Simulation summary

formula  space group  system  theory  remark  volume [Å³/atom]
LiAgC12  P6/mmm  -  MACE-MPA-0 (machine-learned potential)  doubtful: it relaxed to a cell whose proportions differ from the given one's by over 8%  10
Pb₂ScKO₆  No. 38  under an applied pressure of 12 GPa  DFT-PBEsol  -  14